Computed values

RPBE on r2SCAN geometries predicts that a primary N recoil in Si3N4 (silicon nitride) (β-Si3N4 type, primary knock-on atom on a 3-fold axis with 3 bonds to Si, simulation cell of 182 atoms at 0 K, initial velocity along [-0.17 -0.01 0.19 -1], at 70° to the vector to a bonded neighbour, aimed 1.2 Å off the N atom 3.8 Å ahead, one run at a recoil energy of 15.7 eV) (remark: not checked against measurements) has a trajectory maximum of E_pot − E_pot(perfect crystal) of 12.30 eV.

r2SCAN molecular dynamics gives a primary N recoil in hexagonal AlN (aluminum nitride) (No. 186) (wurtzite, PKA bonded to 4 Al, 192-atom supercell at 0 K, recoil direction [-1 0.57 0.43 0.55], 33° from the direction to a bonded neighbor, impact parameter 1.0 Å with the Al atom 1.6 Å ahead, single trajectory at a PKA energy of 20.6 eV) a ΔE_pot at 26.38 fs (relative to the pristine crystal) of 15.64 eV, a ΔE_pot at 39.42 fs (relative to the pristine crystal) of 16.29 eV, a ΔE_pot at 60.47 fs (relative to the pristine crystal) of 17.48 eV, a ΔE_pot at 88.54 fs (relative to the pristine crystal) of 14.65 eV, a ΔE_pot at 130.65 fs (relative to the pristine crystal) of 14.16 eV and a ΔE_pot at 197.31 fs (relative to the pristine crystal) of 13.97 eV.